DFT results

HSE06 gives a sheet of Pb3Br4Cl2 (remark: doubtful: it includes the strain energy of another functional's geometry) an alloy formation energy referenced to the corresponding PbBr2 and PbCl2 sheets of 0.589 meV per atom.